First-principles data

According to r2SCAN+D3(BJ), ordered Mg0.5Zn0.5Sn2O3 (space group Cm) has a computed lowest direct bandgap of 1.251 eV.

At the HISS level, the (100) surface of Ca2ZrO4 (space group Pbam) (11.4 Å film) shows a computed lowest direct bandgap of 4.475 eV.

At the r2SCAN+D4 level, the SeTe2Zn3 (010) surface (space group Cc) (6.3 Å film) shows a computed lowest direct bandgap of 2.177 eV.

According to DFT-PBEsol, ordered Mg0.5Hg0.5Se (space group Cm) has a computed lowest direct bandgap of 0.547 eV.